Calculated properties

formula	symmetry	system	theory	remark	result
methylated amorphous SiO₂ with 2.8 × 10¹⁴ Si-CH₃/cm² and 1.4 × 10¹⁴ OH/cm² (SiOCH model)	-	reaction Si(OH)(OtBu)3 → C12H27O4Si* + H* (by O-H scission, opening one of the surface's Si-O bonds; Si(OH)(OtBu)3 = tris(tert-butoxy)(hydroxy)silane), in-plane cell area 1.45 nm², pressure of the gas 10 Pa	transition-state theory on ωB97M-V//r2SCAN+rVV10	r2SCAN+rVV10 missed its lab check on sticking probabilities; a lower path may exist; one patch of a glass that a learned potential made; the slab may have a lower form; with estimated vibrations	log10 of the net turnover frequency in s⁻¹ at 150 °C, neglecting competing reactions -8.8; log10 of the net turnover frequency in s⁻¹ at 250 °C, neglecting competing reactions -8.0; log10 of the net turnover frequency in s⁻¹ at 350 °C, neglecting competing reactions -7.3; log10 of the net turnover frequency in s⁻¹ at 450 °C, neglecting competing reactions -6.9
gas-phase DEA reaction WF₂Cl₄ + e⁻ → WF₂Cl₃⁻ + Cl	-	-	B2GP-PLYP-D3(BJ)//ωB97X-D3(BJ)	not checked against measurements	reaction threshold energy from thermochemistry at 0 K -0.43 eV
bare (101) surface of anatase TiO₂	-	ordered monolayer of the alcohol C18H38O (R-OH → RO* + H*, R = octadecyl, H* on a surface anion), 1-molecule cell, 2.58 molecules/nm²	rev-vdW-DF2	this kind of calculation missed its lab check; such tilts were far too large; protons moved, so the layer isn't quite the equation's product	off-normal tilt of the molecular chains 64 °
a-Ga₂O₃	-	Ga atom (bonded to 4 O at 1.79 to 1.88 Å), pristine structure from quench run 2	HSE06 on r2SCAN geometries	such values missed their lab check; a learned potential made the glass	NQCC C_Q for Ga-71 38.4 MHz
the gas-phase dissociation SH(OMe) → S(OMe) + H	-	-	ωB97M-V//ωB97X-D3(BJ)	not checked against measurements	ΔE_diss(0 K) 3.25 eV
a regular Si-O bond near the interface of SiO2 on the polar faces of 4H-SiC	-	0.1 Å into the amorphous SiO2 from interface 1, the Si face, (0001), of 4H-SiC against SiO2, total charge 0, reaction: Si-O + H2 → Si-H + H-O	r2SCAN+rVV10	one path at one site in one model; the reactants have a lower arrangement; not checked against measurements	ETS − EIS 1.25 eV; energy difference between final and initial states, E_f − Ei 0.48 eV
diamond-cubic Ge	Fd-3m	B on Ge's site, charge -1, no free-carrier scattering, 1e20 defects/cm³	HSE06 (partly with r2SCAN force constants) + T-matrix and Boltzmann transport	the same calculation in r2SCAN missed its lab check on dopants that give free carriers; from a small supercell, whose images affect the defect strongly	kL (T = 200 K) 77.5 W/m-K; kL (T = 400 K) 39.7 W/m-K; kL (T = 600 K) 26.7 W/m-K
a-Ga-Zn-O (Ga:Zn = 1:2) containing an O_i defect	-	peroxide site, bond lengths at q = 0: O(1)–Ga 1.95 Å, O(1)–Zn 2.07 and 2.25 Å, O(2)–Zn 2.07 and 2.09 Å	hybrid DFT (HSE06)	a learned potential made the glass; not checked against measurements, and a related check on crystals missed; the RPA puts such levels lower in energy; one site in one model	Ec − ε(0/2−) 1.52 eV
cubic copper	Fm-3m	P bound to a monovacancy, nearest neighbors of P: 12 Cu	RPBE on rescaled r2SCAN geometries	not checked against measurements	interstitial P–vacancy binding energy without zero-point correction (positive = attractive) 2.82 eV; energy released when the vacancy captures an interstitial P atom (positive if exothermic, with r²SCAN zero-point correction) 2.85 eV
gas-phase fragmentation [CClI₃]⁺ (rearranged structure) → [CI₃]⁺ + Cl	-	-	ωB97M-V//ωB97X-D3(BJ)	not checked against measurements	E_diss at 0 K 1.28 eV
isolated neutral Na–Pt atom pair	-	lowest state identified, spin-unrestricted SCF	scalar-relativistic r2SCAN	-	⟨S**2⟩ at r = 0.25 Å 0.75; ⟨S**2⟩ at r = 0.3 Å 0.75; ⟨S**2⟩ at r = 0.35 Å 0.76; ⟨S**2⟩ at r = 0.4 Å 0.76; ⟨S**2⟩ at r = 0.45 Å 0.76; ⟨S**2⟩ at r = 0.5 Å 0.76
a-InGaZnO₄ cooled at a rate of 270 × 10¹² K/s	-	O atom (bonded to 3 In and 1 Zn; 3.00 Å from the defect) at interstitial H (charge -1; as a hydroxyl; nearest metals In at 2.5 Å, In at 2.5 Å, In at 2.8 Å, Zn at 2.8 Å and In at 3.0 Å)	LAK on r2SCAN geometries	such values missed their lab check; a learned potential made the glass; metals trap two of the electrons, and in HSE06 such forms are almost never as stable as charge +1	C_Q(¹⁷O) 2.09 MHz